DFT results

r²SCAN predicts that an In dopant on a Ga site in GaCsSe2 (No. 15) (1 out of 8) has a length of lattice vector a of 7.805 angstrom, a b-axis length of 12.68 angstrom, a unit-cell edge length c of 6.256 angstrom, a ⟨dNN⟩ (dopant site, 4-fold coordination) of 2.584 angstrom and a relative change in volume per atom of 1.334 %.
GGA-PBEsol gives an As dopant on an O site (site 1 of 4) in NiMgP2O7 (No. 5) (1 out of 21) a substitution energy of 6.95 eV.
r2SCAN+D3(BJ) predicts that a neutral Kr interstitial in Bi2InSe4I (C2/m) (24-atom cell, from the pure elements) (remark: doubtful: it includes the strain energy of another functional's geometry) has an energy of formation of 1.84 eV.
HSE06 gives IrMnTi4 (No. 123) (remark: doubtful: it includes the strain energy of another functional's geometry) an enthalpy of formation of -0.21 eV/atom.
GGA-PBEsol predicts that Co5CrWTi (No. 38) has a length of lattice vector a of 4.098 angstrom, a b-axis length of 5.063 angstrom, a unit-cell edge length c of 8.754 angstrom, a crystal density of 10.57 g/cm3, an average nearest-neighbour interatomic distance of 2.451 angstrom and an average nearest-neighbor distance around Cr (CN = 12) of 2.527 angstrom.
r²SCAN gives AgGaSTe (I212121) an effective mass of electrons of 0.13 mₑ.
GGA-PBEsol predicts that the (001) face of NbGe (No. 198) (10.2 Å thick layer) has a DOS near EF (about ±0.2 eV) of 0.516 states/eV per atom.
r²SCAN gives a Nb dopant on a Ta site in Ni9TaSb2 (No. 123) (1 out of 4) a DOS near EF (about ±0.4 eV) of 0.646 states/eV per atom.
vdW-DF2 gives Zr5AlSb3 (P63/mcm) a DOS near EF (about ±0.4 eV) of 0.492 states/eV per atom.
GGA-PBEsol predicts that the (11-20) face of Zn4Pd2Pt3 (No. 164) (4.3 Å thick layer) has a DOS near EF (about ±0.2 eV) of 0.432 states/eV per atom.
r2SCAN+rVV10 predicts that the (100) face of AuAsTe (No. 12) (11.8 Å thick layer) has a work function φ of 4.79 eV.
optPBE-vdW gives ordered Ba0.5Sr0.5O (No. 65) an enthalpy of formation of -2.76 eV/atom.